DFT results

We ran DFT-r2SCAN on Ca3MnP3 (space group Imm2) and found that its Mn–P nearest-neighbor distance is 2.36 angstrom and its Ca–P nearest-neighbor distance is 2.82 angstrom.

When HgGa2TeSe3 (space group P1) is calculated with r2SCAN+rVV10, the Ga–Se nearest-neighbor distance is 2.42 angstrom, the Ga–Te nearest-neighbor distance is 2.61 angstrom and the Hg–Se nearest-neighbor distance is 2.68 angstrom.

When W2TeSe3 (space group P3m1) is calculated with r2SCAN+rVV10, the W–Se nearest-neighbor distance is 2.53 angstrom and the W–Te nearest-neighbor distance is 2.70 angstrom.

We ran DFT-r2SCAN on Ni7Cu4Zn (space group P-1) and found that its dNN(Ni–Ni) is 2.46 angstrom, its dNN(Cu–Cu) is 2.48 angstrom, its Ni–Cu nearest-neighbor distance is 2.48 angstrom and its Ni–Zn nearest-neighbor distance is 2.48 angstrom.

We ran r2SCAN+U on LiMnP4O12 (space group P1) and found that its P–O nearest-neighbor distance is 1.46 angstrom, its Li–O nearest-neighbor distance is 1.82 angstrom and its Mn–O nearest-neighbor distance is 1.90 angstrom.

When C17H12F3NO2 (space group P-1) is calculated with r2SCAN+rVV10, the C–H nearest-neighbor distance is 1.08 angstrom, the C–N nearest-neighbor distance is 1.16 angstrom, the C–O nearest-neighbor distance is 1.21 angstrom, the C–F nearest-neighbor distance is 1.34 angstrom and the dNN(C–C) is 1.38 angstrom.

We ran DFT-r2SCAN on Li3NdBi2S6 (space group C2/m) and found that its Li–S nearest-neighbor distance is 2.63 angstrom, its Bi–S nearest-neighbor distance is 2.80 angstrom and its Nd–S nearest-neighbor distance is 2.84 angstrom.

We ran DFT-r2SCAN on ZrPt9Ga2 (space group P4/mmm) and found that its Pt–Ga nearest-neighbor distance is 2.73 angstrom, its dNN(Pt–Pt) is 2.77 angstrom and its Zr–Pt nearest-neighbor distance is 2.80 angstrom.